Calculated properties

## Nb4Ta4Ge3C6 (No. 187)
r²SCAN results
remark: with spin-orbit coupling
formation energy with respect to competing phases: 31 meV per atom

## Al3Li3K6Sb2As4 (No. 15)
r2SCAN+rVV10 results
formation energy with respect to competing phases: 9 meV per atom

## Nb5BiO15 (No. 2)
r²SCAN results
formation energy with respect to competing phases: 58 meV per atom

## YBi22CuAl8O48 (Pm)
r2SCANh results
remark: with spin-orbit coupling
formation energy with respect to competing phases: 118 meV per atom